* the aqueous cleavage of the Ge-O bond of Ge(OH)3-OSiH3 (a cluster model of SiGe's oxide) by HF2⁻, 2 further explicit waters, etchant at 1 mol/L, associative path: ωB97M-V/SMD//B3LYP-D4 (remark: this method missed its lab check; the change with temperature is unreliable) largest free energy barrier at 80 °C measured from the reactants or any preceding minimum 45.6 kJ mol⁻¹, common logarithm of the transition-state theory (TST) rate per bond per second in 1 molar etchant at 80 °C 6.1
* gas-phase protolysis Sc(Me-amd)3 + N2H4 → Sc(Me-amd)2(NH2NH) + HMe-amd, HMe-amd: N,N'-dimethylacetamidine, Me-amd: N,N'-dimethylacetamidinate: PBE0-D3(BJ)//ωB97X-D3(BJ) (remark: the same calculation in ωB97M-V missed its lab check on transition metals' reaction enthalpies) enthalpy of reaction at 298 K 52.9 kJ mol⁻¹
* the reaction SiH3Cl* → SiH3* + Cl* on Si-terminated C54-TiSi2(111) precovered with 4.4 CH3CH(CH3)O per nm², 1.36 nm² cell: harmonic transition-state theory on rev-vdW-DF2 (remark: this method missed its lab check on clean surfaces' barriers; the surface itself rearranges; the layer rearranges into a lower form than its reference; an adsorbed state may be short-lived; the layer has a lower arrangement that the search missed; the saddle has no imaginary mode on a rigid slab; counts from the reactant's rearranged layer; the top may be too high, as its layer is in a higher form than the reactant's; the search may have missed a lower arrangement of the layer; further bonds break past the saddle) log₁₀ of the forward rate constant kf (s⁻¹) at 200 °C 1.5, log₁₀ of the forward rate constant kf (s⁻¹) at 300 °C 2.9, log₁₀ of the forward rate constant kf (s⁻¹) at 400 °C 3.9
* Cu(P(CH3)3)(acac) + Si2H6 thermal ALD process for Cu on Cu(111), doses: 10 Pa for 2 s then 100 Pa for 10 s, with 5 s purges, acac: acetylacetonate: a mean-field microkinetic model on optB88-vdW//rev-vdW-DF2 (worse than guessing on published processes) (remark: this model missed its lab check; the model has no sink for the precursor's carbon, so any that stays limits growth; no growth of Cu, with solid SiO2 favoured; that may be false, as this functional puts deposition too far uphill; a gap in growth may be false, as a full layer can jam in the model) net growth per cycle (GPC) of Cu at 400 °C 0.00 atoms/nm²